At the r2SCAN level, Be₂PbGeP₄ (I4̄) shows a density of 4.57 g/cm³, an energy above competing phases of 121 meV/atom and a cohesive energy of 3.68 eV/atom.
At the r2SCAN level, a (111)-oriented surface of miassite (Rh₁₇S₁₅) shows a surface energy of 1.36 J/m².